First-principles data

[WC] CaCoSi (space group P4/nmm, #129), substitutional rhodium on the cobalt site (Rh_Co), site fraction 1/8 (remark: doubtful: it includes the strain energy of another functional's geometry): substitution energy E_sub = -0.8 eV
[DFT (PBEsol)] Ti2CoAl (space group Cm), Ta substituting for Ti (3-fold site), 1 in 18: substitution energy E_sub = 0.3 eV
[hybrid DFT (HSE06)] TiRh2 (space group Pnma, #62), (100) surface plane, 10.5 Å thick film: WF = 4.1 eV
[vdW-DF3-opt1] RbK2I3 (space group Immm, #71): volume per atom = 44 Å3/atom
[r2SCAN+SOC] Cd6SSe4Te (space group C2, #5): electron effective mass = 0.10 m0
[hybrid DFT (HSE06)] Sr2AgAuO4 (space group C2/m, #12), substitutional sodium on the strontium site (Na_Sr), site fraction 1/6: calculated maximum bandgap in the neighbourhood of the Fermi energy = 2.372 eV, calculated energy separation between the highest filled and lowest empty states = 0.000 eV
[PET-OMAD-S (machine-learned potential)] Sc6As3SeS2 (space group C2/m), neutral Sc vacancy (next to 3 As, 2 S and 1 Se), 36-atom cell, from the pure elements: ΔEf = 2.8 eV
[SevenNet-0 (machine-learned potential)] Pb2SnSe2Te (space group P3m1, #156), neutral tin on the lead site (Sn_Pb) (next to 3 Se and 3 Te), 24-atom cell, μi = μi(pure element): ΔEf = 0.3 eV